Q: What does DFT (LDA) give for AsIn4P2Sb in P3m1 (biaxial ε∥ = -3%, (0001) plane)?
A: The volume is 26.5 Å³/atom.

Task: estimate the r2SCAN+rVV10 result for HfSe5Sn2Te in Cm (in the unit cell of HfPt2Se5Te).
Answer: lowest optical phonon at the zone centre (negative if imaginary) 41.17 cm⁻¹

Task: estimate the DFT (LDA) result for GeSn5V6 in P3m1 (remark: doubtful: it includes the strain energy of another functional's geometry).
Answer: formation energy 0.67 eV/atom

Q: What does r2SCAN+rVV10 give for Co2InTa in Fm-3m?
A: The net magnetic moment is 0.50 μB/atom.